Simulation summary

Task: estimate the r2SCAN+rVV10 result for a 4-atom titanium cluster supported on clean CoSi2(111) with Si-Co-Si trilayer termination (minimum-energy piled-up or vertical arrangement).
Answer: shortest Ti-Ti distance within the cluster 2.61 Å, shortest distance to a surface Co atom 2.29 Å, net Bader charge on the cluster 2.63 e, net Hirshfeld spin moment on the cluster 3.2 μB and adhesion energy against the free cluster frozen in this shape (positive if bound) 11.15 eV